With RPBE at r2SCAN's lattice, we obtain for Mg on Hf's site next to Si on Hf's site in HfZrO4 in Pc (polar orthorhombic phase, Hf and Zr in alternate (001) planes, charge -2, C1 symmetry) a mean Si–O distance (defect Si to 3 O neighbours) of 1.642 angstrom.

Calculations on N on O's site next to Si on Zr's site in monoclinic ZrO2 in P21/c (charge -1, at a 4-fold site of O, C1 symmetry) with DFT-r2SCAN yield a mean Si–O distance (defect Si to 3 O neighbours) of 1.672 angstrom, a length of the defect's N-Si bond of 1.756 angstrom and a net μ_spin of 0 μ_B.